We ran MS0 on a neutral Ru antisite on the Rh site (site 1 of 2) in orthorhombic RuRh3Al4 [No. 47] (32-atom cell) and found that its electronic DOS in a window of about ±0.4 eV centered on the Fermi energy is 0.200 states/eV per atom.
We ran HSE06+D3(BJ) on TiMo2S6 [Cm] and found that its electronic DOS in a window of about ±0.4 eV centered on the Fermi energy is 0.122 states/eV per atom.
We ran r²SCAN+SOC on Sr4YSe5 [I4/m] and found that its electronic DOS in a window of about ±0.4 eV centered on the Fermi energy is 0.270 states/eV per atom.
We ran TM on L12 NbRh3 and found that its electronic DOS in a window of about ±0.4 eV centered on the Fermi energy is 0.602 states/eV per atom.
We ran GGA-PBEsol on the neutral H interstitial in tetragonal Sr2Rh3CuGa4 [No. 115] (30-atom cell) and found that its electronic DOS in a window of about ±0.4 eV centered on the Fermi energy is 0.504 states/eV per atom.
We ran r²SCAN+D3(BJ) on monoclinic TiSn3SAsSe6 [No. 8] (far pair) and found that its electronic DOS in a window of about ±0.4 eV centered on the Fermi energy is 0.286 states/eV per atom.
We ran GGA-PBEsol on Br incorporated on the S sublattice in tetragonal CrAg3S4 [No. 121] (1 in 16) and found that its electronic DOS in a window of about ±0.4 eV centered on the Fermi energy is 0.312 states/eV per atom, its near-EF spin polarization is 77.56 %, its total spin magnetic moment of the cell is 5 Bohr magnetons and its maximum local spin moment is 1.582 Bohr magnetons.
When Zn incorporated on the Ge sublattice in rhombohedral Cu5Ge [No. 155] (1 in 4) is calculated with BEEF-vdW, the electronic DOS in a window of about ±0.4 eV centered on the Fermi energy is 0.287 states/eV per atom.
When Sc substituting for Al in Co2AlSi2 [P-3m1] (1 in 9) is calculated with HSE, the electronic DOS in a window of about ±0.4 eV centered on the Fermi energy is 0.243 states/eV per atom.
When orthorhombic TaRhSi [No. 62] is calculated with r²SCAN (remark: doubtful: the average over energy may be far from the value at the Fermi level itself, and can even change the other way), the electronic DOS in a window of about ±0.4 eV centered on the Fermi energy is 0.298 states/eV per atom.
When Nb incorporated on the Ta sublattice in orthorhombic Ti2TaSi6 [No. 21] (1 in 4) is calculated with N12, the electronic DOS in a window of about ±0.4 eV centered on the Fermi energy is 0.330 states/eV per atom.
When trigonal Zr3S2Te4 [No. 156] is calculated with DFT-LDA (remark: doubtful), the electronic DOS in a window of about ±0.4 eV centered on the Fermi energy is 0.334 states/eV per atom.
We ran HSE on a neutral vacant La site in tetragonal LaRhAsO [No. 129] (32-atom cell) and found that its electronic DOS in a window of about ±0.4 eV centered on the Fermi energy is 0.290 states/eV per atom.
When a neutral Ni antisite on the Ge site in orthorhombic YNiGe [No. 62] (24-atom cell) is calculated with r²SCAN, the electronic DOS in a window of about ±0.4 eV centered on the Fermi energy is 0.594 states/eV per atom.
We ran GGA-PBEsol on a neutral vacant C site (next to 1 Ta and 5 Ti) in tetragonal TaTi4C5 [No. 87] (30-atom cell) and found that its electronic DOS in a window of about ±0.4 eV centered on the Fermi energy is 0.222 states/eV per atom.
When monoclinic Mo2Mn2CrFe [No. 12] is calculated with MS2, the electronic DOS in a window of about ±0.4 eV centered on the Fermi energy is 1.183 states/eV per atom.